Calculated properties

formula	space group	functional	result
Al5 Sr2 Zn3	#115	r2SCAN+rVV10	volume 20.8 Å³/atom
HfNb3CN3	P3m1	PBEsol+DMFT	largest long-lived d-shell local moment in the paramagnetic state 0.076 μ_B; largest equal-time local magnetic moment of any d shell 1.627 μ_B; quasiparticle mass enhancement factor m*/m_b 1.050